| compound | space group | theory | average DOS within approximately ±0.4 eV of the Fermi level [states/eV per atom] |
|---|---|---|---|
| Mg3Ag4Al | R-3m | r²SCAN+D3(BJ)-ATM | 0.248 |
| Zn5Au2Ir | #12 | DFT (r2SCAN) | 0.269 |